Ru₂WNbTa₂ (Cmmm), ε_[001] = -3%, uniaxial by optB88-vdW -> electronic DOS in a window of about ±0.2 eV centered on the Fermi energy 0.704 states/eV per atom
SrSnC (P4/nmm) by PBEsol (remark: without LO-TO splitting) -> highest-frequency Γ mode without LO–TO splitting 640 cm^-1
ZnHgCd₄Se₆ (P3m1) by TASK -> effective mass of electrons 0.13 m_0
GaCo₂Hf (Fm3̄m), ε_[111] = -3%, uniaxial by BEEF-vdW -> electronic DOS in a window of about ±0.2 eV centered on the Fermi energy 0.375 states/eV per atom, mean Fermi velocity ⟨vF⟩ 3.765 10⁵ m/s, spin polarization ratio near the Fermi energy 83.73 %, highest spin moment of any atom 0.609 μ_B, total energy per atom referenced to zero strain 10.53 meV per atom, σ_uniaxial (tensile > 0) -8.323 GPa
PtCoLaAs₂ (I4̄m2) by PBEsol -> atomic volume 18.3 Å^3/atom
Hg₂Cd₆Se₅Te₃ (P3m1) by r²SCAN0 -> theoretical Eg^dir 1.192 eV
V₃Mg₂O₈ (P6₃mc), constrained to the Mg₂Mo₃O₈ lattice by PBEsol+DMFT -> largest screened d-shell local moment in the paramagnetic phase 0.721 μ_B, instantaneous d-shell moment (maximum over sites) 1.585 μ_B, quasiparticle mass enhancement factor m*/mb 2.232
zinc-blende magnesium selenide, (001) in-plane biaxial strain of +2.4%, no out-of-plane cell relaxation by LDA -> theoretical bandgap 2.29 eV; vs experiment: unstrained MgSe (zinc blende, F-43m): band gap 4.05 eV (300 K)
Tl₃AsSe₃ (thallium arsenic selenide) (R3m), under an applied pressure of 1 GPa by PET-MAD-S 1.6 (machine-learned potential) (remark: without LO-TO splitting) -> highest-frequency Γ mode without LO–TO splitting 237 cm^-1
NaCl₂ (I4/mmm) by r2SCAN -> atomic volume 27.3 Å^3/atom
KSbS₂ (P3̄m1) by BEEF-vdW -> θD from the mean sound velocity 279.4 K
AuGaSr₂N (P4/mmm) by PBEsol -> ρλ perpendicular to the c-axis 14.48 10⁻¹⁶ Ω m², product of resistivity and electron mean free path along the c direction 17.98 10⁻¹⁶ Ω m², ν (Hill average) 0.272, longitudinal sound velocity vl (polycrystalline) 3.794 km/s, polycrystalline shear wave velocity 2.125 km/s, θD from the mean sound velocity 251.8 K
W₇Nb (P4/mmm) by PET-OMAD-S (machine-learned potential) -> atomic volume 15.9 Å^3/atom
CuV₂O₆ (copper(II) metavanadate) (P1̄), ε_[001] = -0.5%, uniaxial by MACE-MPA-0+D3(BJ) (machine-learned potential) -> lowest Γ-point phonon frequency excluding acoustic modes (imaginary reported as negative) 100.7 cm^-1
GdLi₃As₂ (P3̄m1) by HSE06 -> theoretical bandgap 0.28 eV
Ga3Al2As2Sb3 (R3m) by r²SCAN+D3(BJ) -> atomic volume 26.0 Å^3/atom
Hg₄SiGe₃Te₄ (P3m1), (0001) in-plane biaxial strain of -2.25%, no out-of-plane cell relaxation by v2-sregTM -> theoretical bandgap 0.00 eV
Ga₆Sc₂HfLa₃ (Cmmm) by WC -> theoretical bandgap 0.00 eV
Sn₂HgMgP₄ (I4̄), ε_[001] = -0.8%, uniaxial by PBEsol -> theoretical Eg^dir 0.523 eV
CdPb₃STe₃ (R3m) by LDA -> theoretical Eg^dir 0.538 eV
Ti₂Si₃C₅ (P3m1), constrained to the W₂Si₃C₅ lattice by evGW0@r²SCAN -> theoretical Eg^dir 1.067 eV
ZrLiAsO₅ (C2/c) by r²SCAN0+SOC -> theoretical bandgap 6.92 eV
CdAl₂O₄ (cadmium aluminum oxide) (P4̄2m) by PBEsol -> mean long-wavelength refractive index 1.823
Au₆Nb₂Ta (R3̄m) by HSE06 -> electronic DOS in a window of about ±0.4 eV centered on the Fermi energy 0.239 states/eV per atom, Voigt–Reuss–Hill shear modulus 73.91 GPa, E_Hill 197.4 GPa, ω_max(Γ) of the simulation cell 183.4 cm^-1, excess enthalpy over a mechanical mixture of P6/mmm NbAu₂ and P6/mmm TaAu₂ -1.985 meV per atom, ν (Hill average) 0.335